## alpha-quartz SiO<sub>2</sub> (P3<sub>2</sub>21), F–N defect pair (F<sub>i</sub>–N<sub>O</sub>), charge -1, spin 1/2, about C1 symmetry, nucleus: Si with 3 O at 1.62 to 1.63 Å and 1 N at 1.69 Å, 1.69 Å from the atom with the most spin
DD-PBE0 on HSE06 geometries results
remark: the isotropic part lacks core polarization
isotropic ²⁹Si hyperfine coupling a: 35.5 MHz
axial ²⁹Si hyperfine coupling b (A∥ = a + 2b): -2.95 MHz

## Al in place of one Ti atom 4.2 Å below the TiN(100) surface
BEEF-vdW on rescaled rev-vdW-DF2 geometries results
remark: the same calculation in rev-vdW-DF2 missed its lab check on pure metals
substitution energy (Al taken from solid Al, Ti returned to solid Ti): 1.54 eV

## glassy InGaZnO<sub>4</sub>, O atom (bonded to 1 In, 1 Ga and 1 Zn; 3.70 Å from the defect) at interstitial H (charge -1; as a hydroxyl; nearest metals Ga at 2.3 Å, Ga at 2.4 Å, Zn at 2.4 Å, In at 2.6 Å and Zn at 2.7 Å)
HSE06 on r2SCAN geometries results
remark: such values missed their lab check; a learned potential made the glass; it may ionize in a larger cell; metals trap two of the electrons, and in HSE06 such forms are almost never as stable as charge +1; includes a lasting rearrangement of the glass
quadrupole coupling C_Q of ¹⁷O: 4.47 MHz

## bare Ru(0001) slab, reaction [C4H9S]* + TiCl4 → Cl* + [C4H9S]TiCl3 at a full inhibitor layer of butanethiol (bound by BuSH → C4H9S* + ½ H2; 5.7 per nm²), less one molecule per cell,, surface cell area 1.57 nm²
optB88-vdW//r2SCAN+rVV10 results
remark: not checked against measurements; the separated products may be too high
reaction energy (from the separated reactants to the separated products): 1.32 eV

## gaseous 4-NCC6H4NH2, name: 4-aminobenzonitrile
r2SCAN-D4//ωB97X-D3(BJ) results
adiabatic ionization energy: 7.97 eV

## bare W(110) slab, reaction Mo(CO)6 → Mo(CO)5* + CO* at a full inhibitor layer of benzenethiol (bound by PhSH → C6H5* + S* + ½ H2; 2.0 per nm²), surface cell area 1.48 nm²
r2SCAN+rVV10 results
Bader charge of the reacting W atom at the transition state: 0.21 e
Bader charge of the reacting Mo atom at the transition state: 1.45 e
Bader charge of the reacting C atom at the transition state: 0.67 e

## glassy In<sub>2</sub>O<sub>3</sub>, In atom (bonded to 5 O at 2.06 to 2.28 Å) (the higher in coupling of 2 such), undefected host, quenched structure no. 4
LAK on r2SCAN geometries results
remark: such values missed their lab check, which had only other elements; a learned potential made the glass
quadrupole coupling C_Q of ¹¹⁵In: 269 MHz

## diamond cubic Si (Fd-3m), interstitial Fe next to interstitial H, charge +1, spin 1, about Cs symmetry, nucleus: Fe with 9 Si at 2.30 to 2.83 Å, part of the defect and with the most spin
DD-PBE0 on HSE06 geometries results
net spin on the atom (in its Voronoi cell): 2.042 electrons

## the aqueous cleavage of the Sc-O bond of Sc(OH)2(H2O)-OSc(OH)2(H2O) (a cluster model of Sc2O3) by HF, 3 further explicit waters, etchant at 1 mol/L, a path on which the metal first binds the new group
r2SCAN-D4/SMD//B3LYP-D4 results
remark: this method missed its lab check; the change with temperature is unreliable; the metal has fewer neighbors than in many solids, so may react far more easily than its film; the metal may hold too few waters; ωB97M-V's barriers on metals are below measured ones; forms with a further bridge, which can be much lower, were left out
log10 of the Eyring rate per bond in s⁻¹ (80 °C, 1 mol/L of etchant): 5.6

## TiN(001)/a-HfO<sub>2</sub>/a-SiO<sub>2</sub>/TiN(001) with 1.7 nm⁻² of excess O, Hf atom (bonded to 6 O at 2.00 to 2.25 Å; bonded to the added O; 2.9 Å into the amorphous HfO2 from the electrode's outer plane) at interstitial O (2.0 Å into the amorphous HfO2 from the electrode's outer plane) in a stack
LAK ΔSCF on r2SCAN geometries results
remark: atoms' shifts narrowly missed their lab check; one small model of the interface; includes a wider rearrangement of the stack; atoms move off their sites; a final state screened by an electron from the metal, up to 1 eV under the poorly screened one; the oxide's binding energies are probably too high
difference of the Hf 4f binding energy from that of gaseous HfF4 (the solid's counted from the Fermi level, and the gas's from the vacuum level): -8.12 eV

## clean TaC(100) surface with an adsorbed Ir_4 cluster, lowest total energy among the structures sampled, no cluster-surface reaction
RPBE results
remark: the same calculation in r2SCAN+rVV10 missed its lab check
binding energy per atom against isolated adatoms (positive if bound): 0.62 eV
energy to detach one atom as an isolated adatom: 0.73 eV
energy per atom relative to the bulk metal: 0.92 eV
binding energy per atom against free atoms (positive if bound): 5.61 eV
energy to split into adsorbed clusters of 2 and 2 atoms: 0.78 eV

## adsorbed MoOCl<sub>4</sub> on Mo(110) with preadsorbed Cl at 5.3 atoms/nm², supercell area of 1.12 nm²
rev-vdW-DF2 results
remark: the layer rearranges into a higher form than its reference, and a lower one may exist; it may split as it lands
shortest bond from adsorbate Mo to surface Mo: 2.50 Å
shortest bond from adsorbate Cl to surface Mo: 2.44 Å
shortest bond from adsorbate O to surface Mo: 2.08 Å
longest Mo-Cl bond length within the adsorbate: 2.56 Å
Mo-O bond length within the adsorbate: 2.13 Å

## a-HfO<sub>2</sub> with a surface OH coverage of 6.7 per nm², full inhibitor layer of phenylphosphonic acid (bound by PhPO3H2 + OH* → PC6H5O3* + H* + H2O), 1.19 nm² surface unit cell, packing density 3.3 molecules/nm²
r2SCAN+rVV10 results
remark: one patch of a glass that a learned potential made; some protons have moved; the first product reacted further
mean length of the O-Hf bonds to the surface: 2.16 Å
mean Bader charge of a molecule's largest adsorbed fragment: -1.13 e
change in the cell's dipole moment from the uninhibited surface (positive if its positive end points outward): 0.15 e Å

## reaction Cu(acac)* → Cu* + acac* on Al-terminated θ-CuAl2(001), acac: acetylacetonate
rev-vdW-DF2 results
remark: this method puts whole depositions too far uphill; the surface itself rearranges
reaction energy (each species adsorbed separately): -0.25 eV

## the aqueous equilibrium [MnF4(H2O)2]⁻ + F⁻ ⇌ [MnF5]²⁻ + 2 H2O
ωB97M-V/C-PCM//B3LYP-D4 with no outer waters results
remark: the same calculation in ωB97M-V/SMD missed its lab check
log10 of the binding constant at 25 °C: 7.9

## uncovered Ir(111) surface, reaction Ni(CO)4 → Ni(CO)3* + CO* (dissociative adsorption), 1.02 nm² supercell
r2SCAN+rVV10 results
zero-point correction to the activation barrier (from the adsorbed state): 0.01 eV
zero-point correction to the transition-state energy (relative to the separated reactants): 0.02 eV
zero-point correction to the adsorption energy before reaction: 0.01 eV
zero-point correction to the reaction energy (from the separated reactants to the product): 0.02 eV